| compound | system | functional | mean in-plane stiffness (2D Young's modulus) [N/m] |
|---|---|---|---|
| BiOI | sheet | r2SCAN meta-GGA | 89.62 |